First-principles data

PET-OMat-S (machine-learned potential) run on antiperovskite Sc3InN (space group Pm-3m) finished: lowest optical phonon at the zone centre (negative if imaginary) = 146.8 cm⁻¹
GGA-PBEsol run on NiAs-type SnCu (space group P63/mmc), +2% biaxial strain in the (0001) plane finished: lowest optical phonon at the zone centre (negative if imaginary) = 106.5 cm⁻¹
r²SCAN run on Al4As2InP3 (space group I-4m2), at the lattice parameters of InGa4P3As2 finished: lowest optical phonon at the zone centre (negative if imaginary) = 58.59 cm⁻¹
r²SCAN run on NbNi2V3 (space group Fmm2), at the lattice parameters of Ta3NbNi2 finished: lowest optical phonon at the zone centre (negative if imaginary) = 86.54 cm⁻¹
HSEsol run on FeNi5 (space group P4/mmm) finished: lowest optical phonon at the zone centre (negative if imaginary) = 101.5 cm⁻¹
HSE run on Al2CoY (space group Cmcm), [100] axis strained by +1.5%, remaining dimensions unchanged finished: lowest optical phonon at the zone centre (negative if imaginary) = 112.0 cm⁻¹
GAM run on AsCaCdH (space group P6_3mc), under uniaxial strain of +1.5% in the [11-20] direction finished: lowest optical phonon at the zone centre (negative if imaginary) = 51.93 cm⁻¹
BEEF-vdW run on IrCu (space group R-3m) finished: lowest optical phonon at the zone centre (negative if imaginary) = 117.0 cm⁻¹